CaBiMn2O6 (Pmn21)
functional: r²SCAN+U
mean Bader basin volume V_Bader of Ca: 11.3 Å3
mean Bader basin volume V_Bader of Bi: 15.9 Å3
mean Bader basin volume V_Bader of Mn: 7.0 Å3
mean Bader basin volume V_Bader of O: 11.7 Å3

Sr4Pd3In (Pmm2)
functional: r²SCAN
shortest Pd–In distance: 2.71 Å
NN Pd–Pd separation: 2.81 Å
shortest Sr–Pd distance: 3.14 Å